At the r2SCAN+SOC level, Sb$_\text{Pb}$ (site 2 of 3) in Pb$_{4}$SeTe$_{3}$ (Pmmm) (on 1 of 16 sublattice sites) (remark: doubtful: it includes the strain energy of another functional's geometry) shows an energy of substitution of 0.87 eV.
According to HSE06, Os$_\text{Fe}$ in intermetallic FePd$_{5}$Au$_{2}$ (I4/mmm) (on 1 of 4 sublattice sites) (remark: doubtful: it includes the strain energy of another functional's geometry) has an energy of substitution of 2.49 eV.
According to PET-OMat-S (machine-learned potential), Co$_\text{Rh}$ in B2 rhodium aluminide (on 1 of 16 sublattice sites) has an energy of substitution of 1.10 eV.
According to r2SCAN+rVV10, Al$_\text{Ga}$ (site 2 of 3) in intermetallic ScFe$_{6}$Ga$_{6}$ (C2/m) (on 1 of 12 sublattice sites) (remark: doubtful: it includes the strain energy of another functional's geometry) has an energy of substitution of -0.17 eV.
At the r2SCAN level, Cd$_\text{Zn}$ (site 1 of 2) in magnesium zinc telluride (MgZn$_{2}$Te$_{3}$) (P2$_{1}$) (on 1 of 8 sublattice sites) shows an energy of substitution of 0.03 eV.
At the SevenNet-l3i5 (machine-learned potential) level, Au$_\text{Co}$ (next to 1 Co, 2 Fe, 7 Ni and 2 Pd) in intermetallic Fe$_{3}$Co$_{3}$PdNi$_{9}$ (Pm) (on 1 of 6 sublattice sites) shows an energy of substitution of 0.35 eV.
According to HSE06, Ga$_\text{Zn}$ (next to 8 Zn) in intermetallic YScZn$_{6}$ (P4/mmm) (on 1 of 24 sublattice sites) has an energy of substitution of 0.11 eV.
According to r2SCAN, N$_\text{S}$ (site 3 of 3) in Sc$_{8}$Se$_{3}$S$_{4}$ (C2/m) (on 1 of 8 sublattice sites) has an energy of substitution of 0.84 eV.
According to r2SCAN, Li substituting for Hg in Cd2Hg2ZnS5 (F222) (1 in 6) has an energy of substitution of -0.99 eV.
At the PET-MAD-S 1.6 (machine-learned potential) level, S$_\text{As}$ in Cs$_{2}$In$_{2}$As$_{2}$O (C2/m) (on 1 of 8 sublattice sites) shows an energy of substitution of -0.73 eV.
According to PBEsol, Bi$_\text{Ru}$ (site 1 of 2) in barium ruthenium oxide (Ba$_{4}$Ru$_{3}$O$_{10}$) (Cmce) (on 1 of 6 sublattice sites) (remark: doubtful) has an energy of substitution of 1.68 eV.
At the optB88-vdW level, Fe$_\text{Pt}$ in intermetallic Ir$_{3}$Pt (P4/mmm) (on 1 of 8 sublattice sites) (remark: doubtful: it includes the strain energy of another functional's geometry) shows an energy of substitution of -0.47 eV.
At the r2SCAN+rVV10 level, N substituting for S (next to 1 Cu and 3 Ti) in Cu2Ti3CrS8 (R-3m) (1 in 16) (remark: not the ground state) shows an energy of substitution of 0.81 eV.
At the r2SCAN level, Sn$_\text{Ni}$ in trirutile-type nickel tantalate (on 1 of 4 sublattice sites) shows an energy of substitution of 1.64 eV.
At the r2SCAN+rVV10 level, Ag substituting for Cu in Ca3Ni4Cu4 (I-42m) (1 in 12) shows an energy of substitution of 0.09 eV.
At the rev-vdW-DF2 level, Lu$_\text{Y}$ in intermetallic YSc$_{2}$Pd$_{4}$Zn (R$\bar{3}$m) (on 1 of 4 sublattice sites) (remark: doubtful: it includes the strain energy of another functional's geometry) shows an energy of substitution of -0.14 eV.
At the PBEsol level, Lu$_\text{V}$ in L12 VPd$_{3}$ (on 1 of 8 sublattice sites) shows an energy of substitution of -2.53 eV.
At the r2SCAN+SOC level, Se$_\text{N}$ in Yb$_{2}$CN$_{2}$O$_{2}$ (P$\bar{3}$m1) (on 1 of 8 sublattice sites) (remark: doubtful: it includes the strain energy of another functional's geometry) shows an energy of substitution of 1.47 eV.
According to PET-OMat-S (machine-learned potential), Fe$_\text{Cu}$ (site 1 of 2) in intermetallic RhCu$_{3}$ (I4/mmm) (on 1 of 24 sublattice sites) has an energy of substitution of -0.05 eV.
According to OFR2, Cu$_\text{Co}$ in intermetallic Zr$_{5}$CoPb$_{3}$ (P6$_{3}$/mcm) (on 1 of 4 sublattice sites) (remark: doubtful: it includes the strain energy of another functional's geometry) has an energy of substitution of 0.14 eV.
According to r2SCAN+D3(BJ)-ATM, Si$_\text{Ga}$ in intermetallic Mg$_{9}$InGa$_{2}$ (P4/mmm) (on 1 of 8 sublattice sites) has an energy of substitution of 0.45 eV.
At the r2SCAN+D3(BJ) level, Sn$_\text{Al}$ in indium aluminum nitride (In$_{6}$AlN$_{7}$) (R3m) (on 1 of 4 sublattice sites) (remark: doubtful) shows an energy of substitution of 2.56 eV.
At the HSE06 level, Ru$_\text{V}$ in nickel orthovanadate (Ni$_{3}$V$_{2}$O$_{8}$) (Cmce) (on 1 of 4 sublattice sites) shows an energy of substitution of 6.88 eV.
According to PBEsol, Au$_\text{Ag}$ in intermetallic LaYAgZn (F$\bar{4}$3m) (on 1 of 8 sublattice sites) has an energy of substitution of -1.05 eV.
At the mBEEF level, Br$_\text{S}$ (next to 3 Mo) in WMoS$_{2}$Te$_{2}$ (R3m) (on 1 of 8 sublattice sites) (remark: doubtful: it includes the strain energy of another functional's geometry) shows an energy of substitution of 1.16 eV.
At the r2SCAN+D3(BJ)-ATM level, Au substituting for Cd in KNaCdSnS4 (I-4) (1 in 4) shows an energy of substitution of 1.97 eV.
At the LDA level, Br$_\text{Te}$ (site 1 of 3) in In$_{4}$SSe$_{2}$Te$_{3}$ (Cm) (on 1 of 9 sublattice sites) (remark: doubtful: it includes the strain energy of another functional's geometry) shows an energy of substitution of -1.60 eV.
According to PET-OMat-S (machine-learned potential), Ru$_\text{Si}$ in diamond cubic silicon (Fd$\bar{3}$m) (on 1 of 54 sublattice sites) has an energy of substitution of 1.57 eV.
At the PBEsol level, Zn$_\text{Ag}$ (site 3 of 4) in intermetallic Ag$_{2}$Cu$_{3}$In (P3m1) (on 1 of 16 sublattice sites) shows an energy of substitution of -0.25 eV.
According to PBEsol, Cl$_\text{O}$ in ruthenium trioxide (RuO$_{3}$) (P6$_{3}$22) (on 1 of 18 sublattice sites) has an energy of substitution of 0.92 eV.
At the optB88-vdW level, Sn$_\text{Mg}$ in barium magnesium germanide (BaMg$_{2}$Ge$_{2}$) (I4/mmm) (on 1 of 10 sublattice sites) shows an energy of substitution of 0.80 eV.
At the LDA level, Pb$_\text{Nb}$ in rock-salt niobium monocarbide (Fm$\bar{3}$m) (on 1 of 16 sublattice sites) (remark: doubtful: it includes the strain energy of another functional's geometry) shows an energy of substitution of 8.01 eV.